EAM (force field) run on Co2PdNi6 (C2/m) finished: shear modulus (Hill average) = 69.09 GPa, Young's modulus (Hill average) = 183.0 GPa, Poisson's ratio (Hill average) = 0.325, longitudinal speed of sound in a polycrystal = 5.351 km/s, transverse speed of sound in a polycrystal = 2.728 km/s, elastic Debye temperature = 403.7 K